Calculated properties

Compound; Space group; System; Functional; Remark; Result
ZrI2Cl; Amm2; neutral I antisite on the Cl site, 32 atoms/cell; r2SCAN+D3(BJ); -; "average outward displacement of the defect's nearest neighbors -0.007 angstrom; maximum host-atom displacement Δr_max 0.232 angstrom"
Sc5AlN6; Cmmm; neutral Sc vacancy defect (site 2 of 3), 24 atoms/cell; DFT (r2SCAN); -; "average outward displacement of the defect's nearest neighbors 0.113 angstrom; maximum host-atom displacement Δr_max 0.243 angstrom"
TiFePt14; P4/mmm; neutral Pt vacancy defect (site 4 of 5), 32 atoms/cell; DFT (r2SCAN); -; "average outward displacement of the defect's nearest neighbors -0.073 angstrom; maximum host-atom displacement Δr_max 0.074 angstrom"
Ba5Al6; P-6m2; neutral Ba vacancy defect (16-fold site), 33 atoms/cell; DFT (r2SCAN); -; "average outward displacement of the defect's nearest neighbors -0.007 angstrom; maximum host-atom displacement Δr_max 0.371 angstrom"
Mg2Sc3Pd3; P63/mcm; neutral Sc vacancy, 32-atom cell; DFT (r2SCAN); -; "average outward displacement of the defect's nearest neighbors 0.018 angstrom; maximum host-atom displacement Δr_max 0.104 angstrom"
In2NP; Cm; neutral In vacancy defect (site 3 of 6), 36 atoms/cell; DFT (r2SCAN); doubtful: the result may have an error that comes from the set-up or the analysis; average outward displacement of the defect's nearest neighbors 0.406 angstrom
Ba2As; Pnma; neutral Ba vacancy defect (9-fold site), 24 atoms/cell; DFT (r2SCAN); -; "average outward displacement of the defect's nearest neighbors -0.097 angstrom; maximum host-atom displacement Δr_max 0.656 angstrom"
AgAsS; Pnma; neutral S vacancy defect, 48 atoms/cell; DFT (r2SCAN); -; "average outward displacement of the defect's nearest neighbors -0.670 angstrom; maximum host-atom displacement Δr_max 1.092 angstrom"
SnGe3Si10; Cm; neutral Ge vacancy defect (site 1 of 3), 28 atoms/cell; DFT (PBEsol); -; "average outward displacement of the defect's nearest neighbors -0.536 angstrom; maximum host-atom displacement Δr_max 1.444 angstrom"
FrRbSb3; Fmmm; neutral Rb vacancy defect, 30 atoms/cell; DFT (r2SCAN); -; "average outward displacement of the defect's nearest neighbors 0.036 angstrom; maximum host-atom displacement Δr_max 0.118 angstrom"
Ag12CuIn3; P4/mmm; neutral In vacancy defect (site 1 of 2), 32 atoms/cell; DFT (r2SCAN); -; "average outward displacement of the defect's nearest neighbors -0.054 angstrom; maximum host-atom displacement Δr_max 0.087 angstrom"
V6MoFe; Pm-3; neutral Fe vacancy defect, 32 atoms/cell; DFT (r2SCAN); -; "average outward displacement of the defect's nearest neighbors 0.063 angstrom; maximum host-atom displacement Δr_max 0.069 angstrom"
Ca2Cu4AlGe3; P-4m2; neutral Al antisite on the Cu site (site 3 of 3), 30 atoms/cell; DFT (r2SCAN); -; "average outward displacement of the defect's nearest neighbors 0.093 angstrom; maximum host-atom displacement Δr_max 0.114 angstrom"
UMnO4; Imma; neutral Mn vacancy, 24-atom cell; DFT (PBEsol); -; "average outward displacement of the defect's nearest neighbors 0.158 angstrom; maximum host-atom displacement Δr_max 0.222 angstrom"
Zr7TiN8; P4/mmm; neutral Zr vacancy defect (site 2 of 3), 32 atoms/cell; DFT (r2SCAN); -; "average outward displacement of the defect's nearest neighbors 0.058 angstrom; maximum host-atom displacement Δr_max 0.084 angstrom"
Ca2RuNiGe2; P-4m2; neutral Ge antisite on the Ca site, 24 atoms/cell; DFT (r2SCAN); -; "average outward displacement of the defect's nearest neighbors -0.012 angstrom; maximum host-atom displacement Δr_max 0.139 angstrom"
Mg14NbCu; P-6m2; neutral Mg vacancy defect (next to 10 Mg and 2 Nb), 48 atoms/cell; DFT (r2SCAN); -; "average outward displacement of the defect's nearest neighbors -0.047 angstrom; maximum host-atom displacement Δr_max 0.175 angstrom"
BaAgZn2; R-3m; neutral Zn antisite on the Ag site, 32 atoms/cell; DFT (r2SCAN); -; "average outward displacement of the defect's nearest neighbors -0.046 angstrom; maximum host-atom displacement Δr_max 0.046 angstrom"
NbW3S7Se; Cm; neutral S vacancy defect (site 6 of 7), 24 atoms/cell; r2SCAN+D3(BJ); -; "average outward displacement of the defect's nearest neighbors -0.076 angstrom; maximum host-atom displacement Δr_max 0.097 angstrom"
Mg3Pd; P63cm; neutral Pd antisite on the Mg site (site 4 of 4), 24 atoms/cell; DFT (r2SCAN); -; "average outward displacement of the defect's nearest neighbors -0.088 angstrom; maximum host-atom displacement Δr_max 0.445 angstrom"
Han purple (BaCuSi2O6); I4/mmm; neutral Cu antisite on the Si site, 40 atoms/cell; DFT (r2SCAN); -; "average outward displacement of the defect's nearest neighbors 0.268 angstrom; maximum host-atom displacement Δr_max 0.431 angstrom"
Ti2Cr2GaS8; Imm2; neutral Ti vacancy defect, 26 atoms/cell; DFT (r2SCAN); -; "average outward displacement of the defect's nearest neighbors -0.014 angstrom; maximum host-atom displacement Δr_max 0.130 angstrom"
HfTi3C2; P63/mmc; neutral Hf antisite on the Ti site (3-fold site), 48 atoms/cell; DFT (r2SCAN); -; "average outward displacement of the defect's nearest neighbors 0.042 angstrom; maximum host-atom displacement Δr_max 0.057 angstrom"
Ca3CuIn3Si2; P31m; neutral Si vacancy, 27-atom cell; DFT (r2SCAN); -; "average outward displacement of the defect's nearest neighbors -0.004 angstrom; maximum host-atom displacement Δr_max 0.093 angstrom"
La6P3As2Bi; C2/m; neutral P antisite on the As site, 36 atoms/cell; DFT (r2SCAN); -; "average outward displacement of the defect's nearest neighbors -0.032 angstrom; maximum host-atom displacement Δr_max 0.038 angstrom"
Sc2WBiO8; Cmmm; neutral Bi antisite on the Sc site, 24 atoms/cell; DFT (r2SCAN); -; "average outward displacement of the defect's nearest neighbors 0.129 angstrom; maximum host-atom displacement Δr_max 0.524 angstrom"
MgCd2ZnSe4; P-42m; neutral Mg-on-Zn antisite, 32-atom cell; hybrid DFT (HSE06); -; "average outward displacement of the defect's nearest neighbors 0.082 angstrom; maximum host-atom displacement Δr_max 0.083 angstrom"
Zr6RuIn; R-3; neutral In vacancy, 32-atom cell; DFT (r2SCAN); -; "average outward displacement of the defect's nearest neighbors 0.015 angstrom; maximum host-atom displacement Δr_max 0.048 angstrom"
InGaAs2; P-4m2; neutral Ga vacancy defect, 32 atoms/cell; DFT (r2SCAN); -; "average outward displacement of the defect's nearest neighbors -0.169 angstrom; maximum host-atom displacement Δr_max 0.212 angstrom"
LaFe; P63/mmc; neutral La vacancy defect, 32 atoms/cell; DFT (PBEsol); -; "average outward displacement of the defect's nearest neighbors -0.067 angstrom; maximum host-atom displacement Δr_max 0.096 angstrom"
CrCo7; Fm-3m; neutral Co vacancy defect (next to 10 Co and 2 Cr), 32 atoms/cell; DFT (PBEsol); doubtful; "average outward displacement of the defect's nearest neighbors -0.037 angstrom; maximum host-atom displacement Δr_max 0.075 angstrom"
Y3Pt2Ni; P21/m; neutral Pt vacancy defect (next to 2 Ni and 7 Y), 24 atoms/cell; DFT (r2SCAN); -; "average outward displacement of the defect's nearest neighbors 0.022 angstrom; maximum host-atom displacement Δr_max 0.100 angstrom"